amorphous In-Ga-Zn oxide (In:Ga:Zn = 2:1:3), metal with a share of the trapped electrons at an O vacancy holding one H (charge -1; with two electrons trapped on metals) by HSE06 on r2SCAN geometries (remark: such values missed their lab check, which had only other elements; a learned potential made the glass; most sites may ionize in a larger cell; some sites aren't minima in HSE06; some sites include a lasting rearrangement of the glass; most sites are probably less stable than at charge +1) -> absolute value of C_Q(¹¹⁵In), averaged over 27 In-occupied sites 334 MHz, ¹¹⁵In C_Q magnitude (min. of 27 In sites) 176 MHz, upper end of the range of ¹¹⁵In C_Q magnitudes at 27 indium sites 595 MHz, standard deviation (1σ) of the magnitude of the ¹¹⁵In quadrupolar coupling constant C_Q over 27 In sites 109 MHz, mean absolute nuclear quadrupole coupling constant C_Q of indium-115 across the 4 sites with 3 bonded oxygen neighbours 343 MHz, mean absolute nuclear quadrupole coupling constant C_Q of indium-115 across the 16 sites with 4 bonded oxygen neighbours 330 MHz